Task: estimate the HSE06 hybrid DFT result for CuP10 in P-1.
Answer: calculated minimum vertical gap between the valence and conduction bands 1.72 eV and calculated Eg (with SOC) 1.67 eV

Task: estimate the r2SCAN+rVV10 result for triclinic C12H9ClN2O4 in No. 2.
Answer: bulk modulus B0 15 GPa